First-principles data

* Co9GeSi2 (Pmmn): r2SCAN shear elastic modulus 93 GPa, Young's modulus E 243 GPa
* Zn2OS (Pna2_1): HSEsol calculated Eg^dir 2.87 eV, volumetric mass density 4.96 g/cc, formation energy ΔEcp relative to the most competing phases 52 meV per atom